{"formula": "cubic O3Y2", "case": "yttrium vacancy, charge -2, spin 1/2, on the Y site with 6 O at a mean 2.28 Å, about C1 symmetry, nucleus: Y with 6 O at 2.24 to 2.30 Å, 4.37 Å from the atom with the most spin", "xc": "PBEsol on HSE06 geometries", "remark": "this charge is never the stable one; the isotropic part lacks core polarization", "⁸⁹Y isotropic hyperfine coupling constant [MHz]": -1.05, "A_dip(⁸⁹Y) (A∥ = A_iso + 2A_dip) [MHz]": -0.60}